According to PET-OMAD-S (machine-learned potential), tetragonal AlCdBa [I4/mmm] has a second-order elastic constant C$_{44}$ of 12.15 GPa, a polycrystalline Poisson's ratio ν (Hill average) of 0.241, a longitudinal acoustic velocity (polycrystalline average) of 3.087 km/s, a S-wave velocity of the polycrystalline material of 1.803 km/s and a θ$_D$ from the mean sound velocity of 191.9 K.
At the GGA-PBEsol level, TiNi6P4 [P-6m2] shows a bulk modulus of 210 GPa.
At the PET-OMAD-S (machine-learned potential) level, Ti2Zr3WC3 [P3m1] shows a bulk modulus of 140 GPa.
According to GW (G₀W₀@r²SCAN), trigonal InHgMoF$_6$ [P312] (remark: doubtful) has a theoretical band gap of 2.97 eV.
At the GGA-PBEsol level, tetragonal Co$_2$BaC$_2$ [I4/mmm] shows a second-order elastic constant C$_{33}$ of 220.3 GPa, a second-order elastic constant C$_{44}$ of 55.45 GPa, a polycrystalline Poisson's ratio ν (Hill average) of 0.246, a longitudinal acoustic velocity (polycrystalline average) of 6.023 km/s, a S-wave velocity of the polycrystalline material of 3.494 km/s and a θ$_D$ from the mean sound velocity of 491.3 K.
According to HSE, monoclinic PdCsBr$_3$ [C2/m] (under biaxial strain of +4.5% in the (100) plane) has a theoretical band gap of 2.61 eV.
At the GGA-PBEsol level, rhombohedral ordered AlP$_{0.5}$Sb$_{0.5}$ [R3m] shows a formation energy per atom of -0.27 eV atom⁻¹.
According to AM05, orthorhombic CuIr$_2$Y$_2$ [Immm] has a mean density of states in a window of roughly ±0.2 eV centred on E$_F$ of 0.606 states/eV per atom.